Calculated properties

1. GaAg3 [Pm-3m]: rev-vdW-DF2 (remark: doubtful) Fermi velocity averaged over the Fermi surface 11.17 10⁵ m/s
2. BaSrCuZn [R3m], keeping the BaSrPtZn lattice: r2SCAN+D3(BJ)-ATM (remark: doubtful) Fermi velocity averaged over the Fermi surface 3.790 10⁵ m/s
3. LaTi2Zn [P4/mmm], keeping the LaSc2Zn lattice: PBEsol Fermi velocity averaged over the Fermi surface 2.023 10⁵ m/s, Drude plasma energy ħω_p averaged over directions 2.923 eV, intraband plasma energy for polarisation parallel to the basal plane 3.087 eV, Drude plasma energy ħω_p along the c axis 2.565 eV, orientationally averaged ρλ figure of merit 15.36 10⁻¹⁶ Ω m², in-plane ρ_0 × λ (⊥ c) 13.69 10⁻¹⁶ Ω m²
4. CaPtLi2 [P4/mmm], on the lattice of CaPtAu2: r2SCAN (remark: doubtful) Fermi velocity averaged over the Fermi surface 5.306 10⁵ m/s